DFT results

We ran r2SCAN meta-GGA on rhenium diffusion in bulk face-centered cubic rhodium (remark: this method missed its lab check; not relaxed in its magnetic state) and found that its diffusion activation energy Q, including any defect formation is 4.43 eV.